{"formula": "a-Si3N4 with 4.3 NH2 sites/nm² and 4.3 NH sites/nm²", "case": "band of the Si-N stretch of NH bonded to Hf and Si (one mode per cell) at the reacting site after the step N-H* + Hf(NMe2)4 → N-Hf(NMe2)3* + HNMe2, lateral cell size 1.2 nm²", "xc": "r2SCAN+rVV10", "remark": "such values missed their lab check in r2SCAN+rVV10; one small patch, and a learned potential made the glass; the product may have lower forms", "harmonic vibrational frequency [cm^-1]": 899}
{"formula": "Ge (germanium)", "case": "S-vacancy complex, defect charge 0, lattice constants taken from experiment", "xc": "r²SCAN", "remark": "the ground state's spin is unsure", "q_Bader(Ge) for one atom 5.0 Å from the defect center [e]": -0.02, "q_Bader(Ge) for one atom 5.9 Å from the defect center [e]": -0.01}
{"formula": "rearranged form of bare β-Ga2O3(010)", "case": "recoil ejection of Ga from the surface, kick 50° from the outward normal at a random open azimuth to the Ga atom, which has 4 Ga-O bonds to the surface and lies 0.29 Å below the highest atom, 1.37 nm² cell at 0 K, one trajectory after a recoil of 20.55 eV", "xc": "r2SCAN molecular dynamics", "normal kinetic energy of the Ga atom at 97.96 fs [eV]": 2.65, "normal kinetic energy of the Ga atom at 117.53 fs [eV]": 2.20, "normal kinetic energy of the Ga atom at 139.33 fs [eV]": 1.89}
{"formula": "gas-phase dissociative ionization e⁻ + SeMePh → SePh + CH3⁺ + 2 e⁻", "xc": "B2GP-PLYP-D3(BJ)//ωB97X-D3(BJ)", "remark": "not checked against measurements", "thermochemical onset at 0 K [eV]": 12.26}